Computed values

crystal; space group; case; experimental value; method; remark; result
delafossite YCuO2; R-3m; -; YCuO2 (phase not stated): optical gap 3.5 eV; HSE06; -; calculated energy band gap 3.93 eV
In-Pb-Bi compound In2Pb3Bi2; Pnnm, #58; gap: HSE06; -; an index that was given by hand; with an index that was given by hand; "mask's best-focus shift between two pitches 20.4 nm; thickness needed to block 193 nm light to OD 3 65 nm; dense-line contrast of the mask 94.5 %; film RI at 193 nm 0.30; extinction coefficient k of the film at 193 nm 1.86"
Nb-Al-Sn compound Nb5AlSn2; I4/mcm, #140; (112) face; -; r²SCAN; -; surface energy σ 1.99 J m⁻²
Dy-Hg compound Dy2Hg3; I4/mmm, #139; (112) face; -; r²SCAN; -; surface energy σ 0.84 J m⁻²